DFT results

interstitial H near the interface of Hf0.5Zr0.5O2/SiO2 on Si(001), 0.3 Å into the amorphous SiO2 from interface 4, the lower (001) face of Si against SiO2, bonded to 1 O at charge +1, bonded to 1 Si at charge -1 by HSE06 (remark: one site in one model; its depth differs with its charge) → net spin polarization N↑ − N↓ in charge state -1 0.00 μB, minimum bond length at the H atom (H–Si bond), charge state -1 1.45 Å, IAO charge of the H atom, charge state -1 -0.16 e
Nb on W's site in free-standing monolayer 2H-WS2 by HSE06 (remark: such sites, shapes and spins missed their lab check) → N_↑ − N_↓ (q = -1) 0.0 μB, shortest Nb–S interatomic distance at charge -1 2.44 Å, Nb Bader charge, charge state -1 1.68 e
O vacancy with Mg in place of Hf beside it near the interface of amorphous HfO2 on amorphous In2O3, distance from interface 1 into the amorphous HfO2: 0.0 Å by HSE06 (remark: one site in one model) → net spin polarization N↑ − N↓ in charge state +2 0.00 μB
a Si vacancy with added H near the interface of SiO2 on Si(001) (model 3), 3.4 Å into the Si from interface 1 by HSE06 (remark: one site in one model) → net spin polarization N↑ − N↓ in charge state -2 1 μB, minimum bond length at the H atom (H–Si bond), charge state -2 1.485 Å, IAO charge of the H atom, charge state -2 -0.07 e, largest atomic Hirshfeld spin population, on Si, charge state -2 0.22 μB